DFT results

* cadmium bromide, isolated sheet, keeping the CdCl₂ lattice: DFT-PBE orientationally averaged effective hole mass (harmonic average) 0.739 mₑ
* BaCaTiZrO6 (space group F-43m), on the lattice of SrCaTiZrO6: TPSS calculated lowest direct bandgap 2.551 eV
* MoMgO₃ (space group Cmcm, no. 63): MACE-MPA-0 (machine-learned potential) (remark: doubtful: it relaxed to a cell whose proportions differ from the given one's by over 8%) atomic volume 10.8 Å³ per atom
* WNbSi₄ (space group Amm2, no. 38), +1.5% isotropic strain within the (010) plane: PET-OMat-S (machine-learned potential) atomic volume 14.7 Å³ per atom
* TaMoSe4 (space group P2/m): DFT (LDA) density of electronic states g(E) within roughly 0.2 eV on either side of the Fermi level 0.538 states/eV per atom
* Hf₂BiKO₆ (space group Amm2, no. 38), -1.5% isotropic strain within the (100) plane: PET-OMat-S (machine-learned potential) energy relative to the unstrained structure 5.371 meV/atom, mean biaxial stress (tension positive) -4.145 GPa
* Pt₃Ge (space group C2/m, no. 12), under 6 GPa: DFT (LDA) calculated electronic band gap 0.00 eV
* AlIn₂PAs₂ (space group Cm, no. 8): MS2 orientationally averaged effective hole mass (harmonic average) 0.155 mₑ